Within r2SCAN shifted to the HSE06 gap, Li2Np2VS6 [C2/m, no. 12] is found to have an onset of direct absorption at 10 per μm of 1.92 eV.

Within r2SCAN+rVV10 shifted to the HSE06 gap, C22H28Br2N4O2PtS2 [P-1] is found to have an onset of direct absorption at 10 per μm of 4.38 eV.

RbPuGeS3 [P2_1/m, no. 11] was studied in r2SCAN+rVV10 shifted to the HSE06 gap, where its onset of direct absorption at 10 per μm equals 2.86 eV.

Within r2SCAN+U shifted to the HSE06 gap, TiV15O24 [P1, no. 1] is found to have an onset of direct absorption at 10 per μm of 1.76 eV.